Formula & Space group & System & Functional & Result \\
\hline
IrGa & P2₁/c & - & r2SCAN & mean distance from the Ga site to its 8 nearest neighbours 2.636 Å \\
yttrium niobate & P-4m2 & - & r2SCAN & formation energy -3.27 eV per atom \\
Au9Li & Pmmm & - & HISS & volume 17.2 Å³ per atom \\
MgHg₂S₃ & Cm & - & HSE06 & density 5.818 g/cm³; mean distance to the nearest neighbour 2.500 Å; lattice constant a 7.152 Å; lattice constant b 12.39 Å; lattice constant c 7.131 Å; β of the conventional cell 109.5 ° \\
niobium metal & - & +1.6% biaxial strain in the (110) plane & TM & density of states within about 0.2 eV of the Fermi level 1.551 states/eV per atom; mean Fermi velocity 5.418 10⁵ m/s; energy relative to the unstrained cell 3.803 meV/atom; mean in-plane stress, positive in tension 2.171 GPa \\
B₂S₂O₉ & C2 & +1.5% biaxial strain in the (001) plane, other dimensions held & r2SCAN+rVV10 & theoretical band gap 7.76 eV \\
RuTi₂O₆ & P312 & +0.75% biaxial strain in the (0001) plane & PBEsol & net magnetic moment 0.21 μB per atom \\
SrNiCl₆ & R-3 & - & HSE06 & formation energy -1.16 eV per atom \\
ScRuSn₅ & P4/mmm & - & r2SCAN & density 7.685 g/cm³; mean distance to the nearest neighbour 2.891 Å; lattice constant a 4.635 Å; lattice constant c 7.439 Å; mean distance from the Sn site to its first shell of neighbours 3.153 Å \\
CrAgTe₄ & P2/m & - & HSE06 & theoretical band gap 0.00 eV \\
In4C3 & R-3m & - & PBEsol & density of states within about 0.2 eV of the Fermi level 0.051 states/eV per atom; shear modulus (Hill average) 55.87 GPa; Young's modulus (Hill average) 142.7 GPa; elastic constant C11 200.0 GPa; elastic constant C12 92.49 GPa; elastic constant C13 55.39 GPa \\
VAs & I41md & - & PBEsol & bulk modulus 166 GPa \\
Nb₂MnFeIr₂Al₂ & P-4m2 & +1.5% biaxial strain in the (001) plane & LDA & density of states within about 0.2 eV of the Fermi level 0.335 states/eV per atom; spin polarisation near the Fermi level 58.85 %; largest spin moment on one atom 1.040 μB; energy relative to the unstrained cell 6.396 meV/atom; mean in-plane stress, positive in tension 4.839 GPa \\
Fe4Co5 & I4/mmm & - & GAM & net magnetic moment 2.31 μB per atom \\
Rb₂Sc₂Bi₂S & I4/mmm & - & r2SCAN+rVV10 & formation energy -1.18 eV per atom \\
Mg2Zn2Se3Te & P3m1 & - & PET-OMat-S (machine-learned potential) & formation energy -0.85 eV per atom \\